formula & space group & functional & formation energy [eV per atom] & lab value \\
\hline
NbMoAs$_2$ & Imm2 & r²SCAN & -0.53 & - \\
Co$_2$Si & P-62m & r²SCAN & -0.27 & Co2Si (Co2Si type, orthorhombic, Pnma): formation enthalpy -0.399 eV/atom \\
KLiSO$_4$ & F-43m & PBEsol+D3(BJ) & -1.96 & - \\
ScPd$_2$Cu & P4/mmm & PBEsol & -0.72 & - \\
Pt2AgCu & P4mm & r2SCAN+rVV10 & -0.04 & - \\
HfSn$_3$Zr$_4$N$_2$ & Fmmm & r²SCAN & -0.43 & - \\
Zr6Cr3Ir2Pt & Cmmm & PET-OMat-S (machine-learned potential) & -0.41 & - \\
MgIn$_2$Se$_4$ & I-42m & PBEsol & -0.71 & - \\
ZrIrLiAl & F-43m & mBEEF & -0.82 & - \\
Ba$_2$SrSi$_6$ & R-3 & LDA & -0.43 & - \\
MgZn$_2$O$_3$ & Imm2 & PBEsol & -1.86 & - \\
KLiZnTe$_2$ & P3m1 & PET-OMAD-S+D3(BJ) (machine-learned potential) & -0.79 & - \\